DFT results

Task: estimate the HSE06 ΔSCF on r2SCAN+rVV10 geometries result for a surface Ta atom (bonded to 6 O; 3.8 Å below the adsorbate-free surface's top heavy atom) beside intact adsorbed MoO2Cl2 on amorphous Ta2O5 surface with OH at an areal density of 4.7 nm⁻² (coverage 0.79 per nm²) (remark: its lab check passed, but had no case like this; one small patch, and a learned potential made the glass; the surface is metastable, as it has a lower form; less sure for a transition metal in a compound).
Answer: ΔE_B(Ta 4f7/2) relative to the substrate line -0.13 eV

Q: What does PBEsol ΔSCF on r2SCAN+rVV10 geometries give for a surface Ta atom (bonded to 5 N, and to S of the adsorbate; 0.6 Å below the adsorbate-free surface's top heavy atom) beside intact adsorbed BuSH on clean c-TaN(100) with a distorted structure (coverage 0.65 per nm²) (remark: its lab check passed, but had no case like this; the thin slab distorts; the surface is metastable, as it has a lower form; the slab is probably too thin, so it may be 0.4 eV off)?
A: The ΔE_B(Ta 4f7/2) relative to the substrate line is -0.22 eV.

Task: estimate the PBEsol ΔSCF on r2SCAN+rVV10 geometries result for a Ta atom (in a molecule with no bond to the surface; bonded to 4 N) of intact adsorbed Ta(NtBu)(NEt2)3 on (0001)-oriented β-Si3N4 with surface concentrations of 6.0 × 10¹⁴ NH2/cm² and 6.0 × 10¹⁴ NH/cm² (coverage 0.67 per nm²) (remark: not checked against measurements; less sure for a transition metal in a compound).
Answer: core-level Ta 4f7/2 binding-energy shift (relative to Ta bonded to 4 N in gaseous Ta(NtBu)(NEt2)3) -0.61 eV

Q: What does HSE06 ΔSCF on r2SCAN+rVV10 geometries give for a Ta atom (in C10H31N5Ta; bonded to 5 N, and to O of the surface) of reacted Ta(NMe2)5 (turned into C10H31N5Ta (with H from the slab, on O)) on ZrO2(-111) (monoclinic, hydroxylated, bridging OH at 4.5 nm⁻²) (coverage 0.75 per nm²) (remark: not checked against measurements; other products may be lower; less sure for a transition metal in a compound)?
A: The Ta 4f7/2 binding energy shift with respect to the Ta atom bonded to 5 N in Ta(NMe2)5 vapour is 0.16 eV.